Computed values

Si on C's site near the interface of SiO2 on 4H-SiC(1-100), 0.2 Å into the amorphous SiO2 from interface 2, at a site bonded to 1 O + 3 Si, Fermi level at the VBM of 4H-SiC, against Si and graphite
functional: HSE06 hybrid DFT
remark: one site in one model; its depth differs with its charge; not checked against measurements
defect formation energy in charge state +1: -0.40 eV

amorphous Si3N4 with surface densities of 4.3 F per nm² and 4.3 NH per nm², O atom (bonded to H and C, and to Si of the surface; donating an H bond to N) of intact adsorbed MeOH, adsorbate coverage of 0.86 per nm²
functional: r2SCAN ΔSCF on r2SCAN+rVV10 geometries
remark: not checked against measurements; one small patch, and a learned potential made the glass; the surface is metastable, as it has a lower form
chemical shift ΔEb of the O 1s binding energy relative to O bound to H and C in gaseous methyl alcohol: -0.19 eV
initial-state part of the O 1s shift (relative to O bonded to H and C in gaseous MeOH): 2.00 eV
final-state (screening) part of the O 1s shift (relative to O bonded to H and C in gaseous MeOH): -2.19 eV

CH2OH* on (CH3)3CN-precovered Mo(321), 3.0 (CH3)3CN nm⁻², simulation cell of 1.67 nm² in the surface plane
functional: rev-vdW-DF2
remark: this method missed its lab check on clean surfaces; the layer has a lower arrangement that the search missed; the search may have missed a lower arrangement of the layer; the clean surface's cell may differ in width
coverage-induced change in adsorption energy from the clean surface (positive if weaker): 0.07 eV

gas-phase dissociative electron attachment e⁻ + GaCp3 → GaCp2⁻ (rearranged) + Cp
functional: r2SCAN-D4//ωB97X-D3(BJ)
remark: not checked against measurements
thermochemical onset at 0 K: -0.10 eV

hydroxyl-covered hexagonal La2O3(0001) bearing 10.0 OH groups per square nanometer, Zr atom (in C7H12NOZr; bonded to O, N and 5 C, and to 3 O of the surface) of the adsorbed product of the step O-Zr(C5H5)(NMe2)2* + H2O → O-Zr(C5H5)(NMe2)(OH)* + HNMe2 (earlier: ZrCp(NMe2)3 binds at O-H and loses NMe2 as HNMe2), adsorbate coverage of 0.83 per nm²
functional: PBEsol ΔSCF on r2SCAN+rVV10 geometries
remark: not checked against measurements; one of several forms of this termination; the surface is metastable, as it has a lower form; the product may have lower forms; a little less sure, as it converged slowly; less sure for a transition metal in a compound
Zr 3d5/2 core-level binding-energy shift relative to Zr bonded to 3 N and 5 C in gaseous ZrCp(NMe2)3: -0.81 eV

gaseous AlH2Et, name: ethyldihydridoaluminium
functional: binary-encounter-Bethe (BEB) theory on Hartree-Fock orbitals with an ωB97M-V threshold
remark: this method missed its lab check
maximum total electron-impact ionization cross section: 9.69 Å²

an extra In atom in amorphous LaAlO3, mean over cells' lowest sites
functional: PBEsol on r2SCAN geometries
remark: not checked against measurements; a learned potential made the glass; charge or spin leaves the guest in some cells
transition level ε(+1/0) measured from the VBM: 3.13 eV

TiN(001)/m-HfO2(010)/TiN(001) stack with 7.5 extra O atoms per nm², N atom (bonded to 5 Ti at 1.95 to 2.42 Å; 2.9 Å from the defect's centre; 0.3 Å into the electrode from the electrode's outer plane) at O on N's site (0.3 Å into the electrode from the electrode's outer plane) in a stack
functional: PBEsol ΔSCF on r2SCAN geometries
remark: atoms' shifts narrowly missed their lab check; one small model of the interface
N 1s core-level shift relative to the same atom in the defect-free structure: 0.22 eV
N 1s ΔBE, initial-state part (with defect minus without, same atom): 0.22 eV
contribution of final-state screening to the nitrogen 1s XPS shift compared with the same atom without the defect: 0.00 eV

alpha-GaN, Ga-site Al paired with Ga-site Cd, charge 0, spin 1/2, about Cs symmetry, nucleus: Ga with 4 N at 1.94 to 1.95 Å, 3.52 Å from the atom with the most spin
functional: r2SCAN on HSE06 geometries
⁶⁹Ga nuclear quadrupole coupling eQV_zz/h: -1.21 MHz
site spin magnetisation (Voronoi-cell integration): -0.002 electrons

amorphous InGaZnO4 surface at a coverage of 6.9 OH per nm², C atom (in C3H10NOSn; bonded to 3 H and Sn) of the adsorbed product of the step O-SnMe(NMe2)2* + H2O → O-SnMe(NMe2)(OH)* + HNMe2 (earlier: SnMe(NMe2)3 binds at O-H and loses NMe2 as HNMe2), adsorbate coverage of 0.86 per nm²
functional: r2SCAN on r2SCAN+rVV10 geometries
remark: one small patch, and a learned potential made the glass; the surface is metastable, as it has a lower form; the product may have lower forms
Bader charge on C in the ground state: -0.45 e
C Bader charge (core-hole state, incl. hole charge): -1.22 e
adsorbate's uptake of Bader electrons in response to core ionisation (overstates the charge transfer): 0.25

In-Ga-O in the amorphous phase (In:Ga at. ratio 1:1), O atom (bonded to 1 In and 2 Ga; 3.64 Å from the defect) at an O vacancy (charge +2; the missing O was bonded to 3 In and 1 Ga; nearest metals In at 2.0 Å, In at 2.1 Å, Ga at 2.3 Å, In at 2.5 Å and Ga at 3.3 Å)
functional: r2SCAN meta-GGA
remark: such values missed their lab check; a learned potential made the glass
nuclear quadrupole coupling constant C_Q of ¹⁷O: 5.95 MHz
asymmetry parameter of the nuclear quadrupole interaction: 0.49

the aqueous cleavage of the Zr-O bond of Zr(OH)F2-OZr(OH)3 (a cluster model of ZrO2) by F⁻, 3 further explicit waters, etchant at 1 mol/L, an alternative to the lowest path found, a path on which the metal first binds the new group
functional: r2SCAN-D4/SMD//B3LYP-D4
remark: this method missed its lab check; the metal has fewer neighbors than in many solids, so may react far more easily than its film; the metal may hold too few waters; ωB97M-V's barriers on metals are below measured ones; forms with a further bridge, which can be much lower, were left out
free energy of activation ΔG_act (25 °C, max. rise from reactants or any prior minimum): 59.7 kJ mol⁻¹

otherwise bare GaSb(110), reaction AsH3(g) + Cl* → AsH2* + HCl(g) (exchange with a surface group; the molecule's H atom bonds to the surface group's Cl atom, and the rest of the molecule stays on the surface) at a surface Ga atom, H on an adjacent Sb, 1.58 nm² surface cell
functional: transition-state theory on r2SCAN+rVV10
remark: not checked against measurements; the products lie above the transition state
log10(rate/s⁻¹) per free site from the gas at 1 Torr, 400 °C: 2.3
log10(rate/s⁻¹) per free site from the gas at 1 Torr, 550 °C: 2.5
log10(rate/s⁻¹) per free site from the gas at 1 Torr, 700 °C: 2.7
log10 of the surface reaction rate constant in s⁻¹, starting from the adsorbed state, at 400 °C: 7.2
log10 of the surface reaction rate constant in s⁻¹, starting from the adsorbed state, at 550 °C: 8.4
log10 of the surface reaction rate constant in s⁻¹, starting from the adsorbed state, at 700 °C: 9.2

NbC in Fm-3m, Nb-site Li, element-rich limits at μi = μi(pure element) or where a vacancy formation energy reaches zero, other compounds neglected
functional: r2SCAN meta-GGA
remark: not checked against measurements; may not be converged with the cell's size
heat of solution of bulk lithium at the Nb-rich limit: 0.65 eV
heat of solution of bulk lithium at the C-rich limit: 0.59 eV

polar orthorhombic HfO2 (space group 29) with cation-site Ba at 6.25% and compensating O vacancies on 3.12% of the O sublattice, (001) epitaxial film, biaxial strain of -2%, alloy modelled by one Hf30Ba2O62 SQS, spatially uniform switching by oxygen transit through the metal planes, via Pbcm
functional: r2SCAN meta-GGA
remark: the same calculation in r2SCAN+rVV10 missed its lab check; real films switch at far lower fields
Ec,int from the path's maximum slope, forward direction: 20.5 MV/cm
Ec,int from the path's maximum slope, backward direction: 17.3 MV/cm

cubic BAs, B-site Na, 1×10²⁰ cm⁻³ defects in the -2 charge state, Na displaced on relaxation into an interstitial–vacancy-like pair, without phonon–carrier scattering
functional: r2SCAN + T-matrix and Boltzmann transport
remark: this method missed its lab check on dopants that give free carriers
mean phonon scattering rate at 1.5 THz due solely to defect-induced IFC changes: 1.5 ns⁻¹
mean phonon scattering rate at 2 THz due solely to defect-induced IFC changes: 7.2 ns⁻¹
mean phonon scattering rate at 3 THz due solely to defect-induced IFC changes: 120 ns⁻¹
mean phonon scattering rate at 4 THz due solely to defect-induced IFC changes: 150 ns⁻¹
mean phonon scattering rate at 6 THz due solely to defect-induced IFC changes: 100 ns⁻¹
mean phonon scattering rate at 8 THz due solely to defect-induced IFC changes: 94 ns⁻¹

amorphous InGaZnO_x (In/Ga/Zn molar ratio 1/3/2), O atom (bonded to 2 Ga and 2 Zn; 3.80 Å from the defect) at an O vacancy with one H 2.5 Å away (charge -1; as H on metal; the missing O was bonded to 2 In, 1 Ga and 1 Zn; the metals nearest to the vacant site are In at 1.8 Å, In at 1.9 Å, Ga at 2.3 Å, Zn at 2.5 Å and Zn at 3.7 Å)
functional: HSE06 on r2SCAN geometries
remark: such values missed their lab check; a learned potential made the glass; metals trap two of the electrons, and in HSE06 such forms are almost never as stable as charge +1; the sign means little, as η is near 1
nuclear quadrupole coupling constant C_Q of ¹⁷O: -3.00 MHz

In-Ga-O in the amorphous phase (In:Ga at. ratio 2:1), O atom (bonded to 3 In and 1 Ga; 3.21 Å from the defect) at an O vacancy (charge 0; the missing O was bonded to 3 In; nearest metals In at 1.6 Å, In at 1.9 Å, In at 2.3 Å, In at 3.3 Å and In at 3.5 Å)
functional: r2SCAN meta-GGA
remark: not checked against measurements; a learned potential made the glass; with the core hole its sign may differ
initial-state O 1s core-level binding energy shift relative to the O average in the defect-free film: 0.70 eV
ΔEB(O 1s, initial state) with respect to the same site in the defect-free cell: 0.11 eV

near-interface O dangling bond back-bonded to two Hf for amorphous HfO2 on monolayer MoS2, 1.2 Å from interface 2 on the amorphous HfO2 side
functional: TASK
remark: one site in one model; the defect moves or rebonds away from this site; the same calculation in HSE06 missed its lab check
(+1/-1) charge transition level above the VBM of monolayer MoS2: 0.25 eV

first transition state in the aqueous cleavage of the Si-Si bond of SiH2F-SiH3 (a cluster model of silicon) by HF with H3O⁺, 3 further explicit waters, etchant at 1 mol/L, its parts already together, associative path; at this point: Si-F forms and H transfer
functional: B3LYP-D4/C-PCM
Si–Si(leaving group) distance: 2.345 Å
imaginary frequency magnitude: 167 cm-1
d(Si–F) of the forming bond: 2.152 Å
angle between the incoming and leaving groups at the reaction center: 82 °

diffusion of the Si vacancy along the coincidence interface of Si-terminated NiSi2(111) with N-terminated TiN(111), coincidence-site match of 7:12 surface cells, θ = 10.9°, TiN strain -2.8%, -2.8%
functional: RPBE
remark: the same calculation in r2SCAN missed its lab check; an idealized interface
ΔEm ([-101]): 1.19 eV
ΔEm ([1-21]): 1.19 eV
migration barrier along the easiest direction, referenced to bulk: -0.01 eV
migration barrier in the easiest direction minus the bulk's, plus the segregation energy: -0.23 eV

m-HfO2, Hf-site Ta paired with an interstitial N atom, charge +1, spin 1/2, about C1 symmetry, nucleus: Ta with 7 O at 2.00 to 2.27 Å and 1 N at 2.10 Å, part of the defect, 2.1 Å from the atom with the most spin
functional: DD-PBE0 on HSE06 geometries
remark: this charge is never the stable one
site spin magnetisation (Voronoi-cell integration): -0.018 electrons

six-coordinate site of α-AlF3(01-12), reaction Al(NMe3)* + 3 F* → Al vacancy + AlF3(NMe3)(g) at a top Al atom (originally bonded to 6 F), lateral cell area of 1.92 nm²
functional: r2SCAN+rVV10
remark: not checked against measurements; a state may be metastable
ΔE_des of the etch product: 5.36 eV

Sb2Te3 in R-3m, tetradymite structure, shear on the (0001) plane in the [1-100] direction, all other stress components relaxed
functional: optB88-vdW
τ_true at shear strain γ = 1.4%: 0.24 GPa
τ_true at shear strain γ = 3.5%: 0.46 GPa
τ_true at shear strain γ = 4.4%: 0.52 GPa
τ_true at shear strain γ = 5.2%: 0.55 GPa
τ_true at shear strain γ = 5.7%: 0.55 GPa
τ_true at shear strain γ = 6.1%: 0.53 GPa

a 3-atom Nb cluster on θ-TaN(0001), with a full layer of NH in the places of the next N, unreacted with the surface
functional: r2SCAN+rVV10
remark: this method missed its lab check; rests on an intact structure that is metastable against reacting with the surface; the program warned about an electronic state; the slab's magnetism may be an artefact; an idealized termination
energy difference between heaped or upright and flat-lying structures (former minus latter): 0.21 eV

m-ZrO2, Zr-site La paired with an interstitial H atom, charge +1, spin 1/2, about C1 symmetry, nucleus: H with 1 O at 0.98 Å, 1 Zr at 2.34 Å and 1 La at 2.86 Å, part of the defect, 3.98 Å from the atom with the most spin
functional: PBEsol on HSE06 geometries
remark: a lower, rearranged state exists
¹H Fermi contact coupling: -0.03 MHz
¹H dipolar hyperfine coupling T (A∥ = a_iso + 2T): 0.76 MHz
site spin magnetisation (Voronoi-cell integration): 0.000 electrons

amorphous In-Ga-Zn oxide (In:Ga:Zn = 10:1:1), O atom (neighbours Ga at 1.88 Å (which has 4 O), In at 2.17 Å (5 O), Zn at 2.25 Å (4 O), In at 2.33 Å (6 O); 2.38 Å from the defect) at an O vacancy holding one H (charge +1; as H on metal; the missing O was bonded to 2 Ga and 1 Zn; nearest metals Ga at 1.8 Å, Zn at 1.9 Å, Ga at 2.8 Å, Ga at 3.2 Å and In at 3.5 Å)
functional: r2SCAN meta-GGA
remark: not checked against measurements; a learned potential made the glass; without the cell's charged background, about 0.2 eV higher per unit of positive charge; with the core hole its sign may differ
initial-state O 1s core-level binding energy shift relative to the O average in the defect-free film: 0.65 eV
ΔEB(O 1s, initial state) with respect to the same site in the defect-free cell: 0.43 eV

α-cristobalite SiO2(101) with 4.9 single silanols per nm², band of the symmetric N-C stretch of CH3 bonded to N (2 modes per cell) at the reacting site after the step O-H* + HfCp(NMe2)3 → O-Hf(C5H5)(NMe2)2* + HNMe2, 1.6 nm² cell
functional: r2SCAN+rVV10
remark: not checked against measurements; the product may have lower forms
IR band intensity per simulation cell (electric field along the surface normal): 15 km/mol

c-BN, B-site Si paired with a B-site vacancy, charge -1, spin 1/2, about Cs symmetry, nucleus: N with 3 B at 1.47 to 1.48 Å, 2.8 Å from the atom with the most spin, mean of 2 alike
functional: HSE06 hybrid DFT
¹⁴N Fermi contact hyperfine constant: 5.32 MHz
¹⁴N anisotropic hyperfine constant b (A∥ = a + 2b): 2.27 MHz
¹⁴N nuclear quadrupole coupling constant: -3.05 MHz
nuclear quadrupole coupling asymmetry η: 0.06
site spin magnetisation (Voronoi-cell integration): 0.038 electrons
site-projected net spin of s character (PAW sphere): 0.002 electrons

clean Pt(111), ordered monolayer of the carboxylic acid C12H22O2 (R-COOH → RCOO* + ½ H2, R = undec-10-enyl), grafting density 4.28 molecules/nm², 2 per simulation cell
functional: r2SCAN+rVV10 on rev-vdW-DF2 geometries
remark: not checked against measurements
monolayer formation energy per molecule from the uncoated substrate and the vapor (negative values favorable): -1.26 eV
work function of the bare surface: 5.84 eV

cassiterite (SnO2), Sn-site In paired with Sn-site Sb, charge +1, spin 1/2, about Cs symmetry, nucleus: O with 2 Sn at 2.15 to 2.17 Å and 1 In at 2.28 Å, with the most spin
functional: DD-PBE0 on HSE06 geometries
¹⁷O A_iso: -51.5 MHz
¹⁷O anisotropic hfi parameter (A∥ − a)/2: -131 MHz
¹⁷O quadrupolar coupling constant CQ: -13.5 MHz
site spin magnetisation (Voronoi-cell integration): 0.893 electrons

H-terminated 4H-SiC(000-1) (one H per surface C atom), etch step (*Si)2CH2 + H(g) → (*Si)CH3 + *Si• (H• breaking the C-Si back bond, from the C side; once the site has reacted with 1 H2), periodic slab with a lateral area of 0.98 nm²
functional: r2SCAN+rVV10
remark: on the hexagonally stacked one of this polytype's two terraces
C-H distance at the transition state (a bond that the reaction forms): 1.64 Å
carbon–silicon separation in the transition state for the bond that breaks: 2.13 Å
lower bound on the wavenumber of the unstable (imaginary) mode at the TS: 869 cm-1